Compound; Symmetry; System; Method; Result
Rh2Sn3Pb; Fmm2; -; r²SCAN; longest Sn–X distance (X = first-shell neighbor) 3.626 Å
MgScTiCSn; Pmmm; uniaxial strain ε = +0.75% along [010]; MACE-MPA-0 (machine-learned potential); volume per atom 17.0 Å³ per atom